We ran r2SCAN+rVV10 on a surface Si atom (bonded to Si and 2 Ge, and to Si of the adsorbate; level with the adsorbate-free surface's top heavy atom) beside the adsorbed product of the step Si-H* + SiH3(NiPr2) → Si-SiH3* + HNiPr2 on H-terminated Si$_{0.5}$Ge$_{0.5}$(100)-(2×1) (one H per dimer atom) (coverage 0.82 per nm²) (remark: one random arrangement of the alloy; the product may have lower forms) and found that its Si-Si bond distance is 2.36 Å, its minimum Si–Ge bond length is 2.40 Å, its Si-Ge bond length (max) is 2.45 Å and its d(Si–Si) to the adsorbate is 2.33 Å.